Simulation summary

crystal & method & remark & 200 °C forward rate constant, log10(k/s⁻¹) & 300 °C forward rate constant, log10(k/s⁻¹) & 400 °C forward rate constant, log10(k/s⁻¹) & log10(k_rev/s⁻¹) at 300 °C, per site at unit coverages & log10 of the reaction probability per gas-surface collision at 300 °C \\
\hline
ZrCl3–Cl bond-breaking step ZrCl4* → ZrCl3* + Cl* on Al-terminated D023-ZrAl3(110) & harmonic transition-state theory on optB88-vdW//rev-vdW-DF2 & the same calculation in rev-vdW-DF2 missed its lab check on barriers & 3.4 & 5.1 & 6.4 & 8.7 & 0.0 \\